| Formula | Symmetry | Theory | Shear modulus (VRH average) [GPa] | Hill Young's modulus E_H [GPa] | ν_VRH | Speed of sound (longitudinal, polycrystalline) [km/s] | Transverse acoustic velocity v_T in polycrystalline form [km/s] | θ_D^el [K] |
|---|---|---|---|---|---|---|---|---|
| Rh2Y2Sb | Immm | PET-OMat-S (machine-learned potential) | 31.90 | 86.81 | 0.361 | 4.317 | 2.015 | 243.4 |